Computed values

Calculations on PdAg3 (No. 221) with DFT (PBEsol) (remark: without LO-TO splitting) yield a highest-frequency Γ mode without LO–TO splitting of 191 cm-1.
Calculations on Al2PtHf6 (No. 189) (at 4 GPa) with DFT (PBEsol) (remark: without LO-TO splitting) yield a highest-frequency Γ mode without LO–TO splitting of 330 cm-1.
With MACE-MPA-0 (machine-learned potential), we obtain for W2RuTiN4 (No. 25) (remark: without LO-TO splitting) a highest-frequency Γ mode without LO–TO splitting of 552 cm-1.
Calculations on Ag2Sr2PAs (No. 187) with DFT (PBEsol) (remark: without LO-TO splitting) yield a highest-frequency Γ mode without LO–TO splitting of 226 cm-1.